Formula  Space group  System  lab value  Functional  Remark  Result
ordered Sn0.25Si0.75  P3m1, no. 156  +0.8% uniaxial strain along [11-20]  -  PET-OMAD-S (machine-learned potential)  without LO-TO splitting  top optical phonon 442 cm⁻¹
ordered K0.5Na2Li0.5Sb  R-3m, no. 166  -  -  DFT (PBEsol)  -  calculated band gap 0.3 eV
Mn2Ni9Pt  P4/mmm, no. 123  -  -  PET-OMat-S (machine-learned potential)  -  lowest optical phonon at the zone centre (negative if imaginary) 91.77 cm⁻¹
cotunnite HfO2  -  at 3 GPa  -  DFT (PBE)  -  hole mass (harmonic mean over directions) 1.040 m_e
Ba2HfNbO6  P4/mmm, no. 123  -  -  SevenNet-l3i5 (machine-learned potential)  -  volume 15 Å³ per atom
TaMoS2Se2  P3m1  -  -  SCAN  doubtful: it includes the strain energy of another functional's geometry  energy of formation -0.9 eV per atom
ordered Sn0.75Ge0.25  C2/c, no. 15  -1.2% biaxial strain in the (001) plane  -  MACE-MPA-0 (machine-learned potential)  -  energy relative to the unstrained cell 1.516 meV/atom; mean in-plane stress, positive in tension -0.788 GPa
CCrInN  P4/mmm, no. 123  -  -  rSCAN  -  net moment 0.6 μB per atom
CMoN3Ti3  Amm2, no. 38  -1% biaxial strain in the (001) plane  -  DFT (PBEsol)  -  lattice constant a 2.965 Å; lattice constant b 5.938 Å; lattice constant c 8.561 Å; density 6.470 g/cm³; mean distance to the nearest neighbour 2.066 Å; shortest distance from Mo to its first shell of neighbours 2.070 Å
HfGe2  Cmcm  -  band gap 0 eV (a metal, no gap)  DFT (PBEsol)  -  calculated band gap 0.0 eV
ordered In0.5Ga0.25Al0.25N  P3m1, no. 156  +1.6% biaxial strain in the (0001) plane, other dimensions held  -  DFT (PBEsol)  -  mean electron mass 0.08 electron masses
ordered In0.75Al0.25P0.75Sb0.25  Amm2, no. 38  -  -  DFT (PBE)  -  lowest optical phonon at the zone centre (negative if imaginary) 47.73 cm⁻¹
ordered AlP0.25As0.5Sb0.25  R3m, no. 160  -  -  PET-MAD-S 1.6 (machine-learned potential)  -  volume 24 Å³ per atom
Ca3Ge4Mn4  I-43m, no. 217  -  -  DFT (PBE)  -  net moment 0.6 μB per atom
AgAl  R-3m, no. 166  -  -  DFT (PBE)  -  volume 17 Å³ per atom
ordered W0.5Mo0.5S2  -  two-dimensional crystal, on the lattice of WMoSe4  -  DFT (PBEsol)  -  electron affinity 4.6 eV